First-principles data

rigid-ion Morse (force field) run on Ba₃ZrTi₂O₉ (#35), ε_biax = -0.8% in the (100) plane (remark: doubtful) finished: E(ε) − E(0) = 1.924 meV atom⁻¹, avg. in-plane stress (+ = tension) = -2.885 GPa
GFN1-xTB (tight binding) run on W₆Mo (#69), ε_biax = +2% in the (010) plane finished: E(ε) − E(0) = 18.06 meV atom⁻¹, avg. in-plane stress (+ = tension) = 7.848 GPa